Computed values

As2Se3 (C2/m, monoclinic) by PBE+D3 → direction-averaged hole mass mh (harmonic mean) 0.216 mₑ
Ga2TeSe (Cm, monoclinic), 2D slab, 2-layer slab by LDA (remark: doubtful) → E_vac − E_CBM 4.21 eV
(11-20) Sn2SeTe surface (R-3m, rhombohedral), 6.5 Å thick film by LDA → calculated bandgap energy 0.00 eV
SiC3 (Cc) by LDA → E_f 0.64 eV per atom
Mo2SSe3 (P2/m), sheet, 2 layers by PBE → IP 5.30 eV
In2Ga2SSe3 (P3m1), Hg substituting for Ga (next to 1 Ga and 3 Se), 1 in 8 by PBE+D3 (remark: doubtful: it includes the strain energy of another functional's geometry) → substitutional energy 1.28 eV
CsRbSnI6 (F-43m, cubic) by WC (remark: doubtful: it includes the strain energy of another functional's geometry) → excess enthalpy over a mechanical mixture of Fm-3m Cs2SnI6 and Fm-3m Rb2SnI6 0.130 meV per atom
(110) B1 PbSe surface, 13.2 Å thick film by r2SCAN+rVV10 → IP 4.77 eV
MgZnIn4O8 (F-43m, cubic) by HSEsol → calculated bandgap energy 3.12 eV
WMoSi4 (P21/m) by PBEsol → unit-cell edge length a 4.518 Å, cell length b 4.523 Å, c 7.831 Å
rock-salt AgCl (Fm-3m, cubic), nickel-for-silver substitution, substitution level 1/16 by optB88-vdW → total spin magnetic moment of the cell 1.074 μB, highest spin moment of any atom 1.019 μB
alpha-GeTe (R3m), (11-20) surface, 10.4 Å film by PET-OMAD-S (machine-learned potential) → γ_surf 0.47 J/m2
Al4P2AsSb (R3m, rhombohedral) by LDA (remark: doubtful: it includes the strain energy of another functional's geometry) → E_f -0.39 eV per atom
HfTiGe2Si2 (C2, monoclinic) by r2SCAN → unit-cell edge length a 5.021 Å, cell length b 8.608 Å, c 5.074 Å, density ρ 7.451 g cm⁻³, average distance from each atom to its closest neighbor 2.624 Å, mean Hf–neighbor distance (10 nearest neighbors) 2.792 Å
CdCl2-type CdBr2, 2D slab, 1 monolayer by MS2 → IP 7.47 eV
Ga6Te3SeS2, sheet by PBE (remark: doubtful) → IP 5.52 eV
Zr2SO3 (Pmn2_1, orthorhombic) by r2SCAN → E_f -3.02 eV per atom
ZrTiO4 (I4_1/a, tetragonal), neutral hydrogen in an interstitial position, 24 atoms per supercell by PBEsol → maximum host-atom displacement 0.265 Å
(010) Sr2HfO4 surface (Pbam, orthorhombic), 15.5 Å thick film by PBE0@PBE → calculated bandgap energy 4.99 eV
In2TeSe (P4/mmm) by SevenNet-0 (machine-learned potential) → E_f -0.35 eV per atom
Sc2TaNbO8 (P2, monoclinic), neutral oxygen vacancy defect (site 3 of 4), supercell size: 24 atoms, reference: pure elements by r2SCAN+D3(BJ) (remark: doubtful: it includes the strain energy of another functional's geometry) → defect formation enthalpy ΔHf 7.21 eV
(010) TiSi2-type TiGe2 surface, 4.3 Å thick film by PBE → γ_surf 1.36 J/m2
(001) GaAlS3 surface (C2/m, monoclinic), 20.3 Å thick film by PBE+D3 → E_vac − E_CBM 4.92 eV
Cd4S3Te (R-3m), (11-20) surface, 7.8 Å film by r2SCAN → γ_surf 0.51 J/m2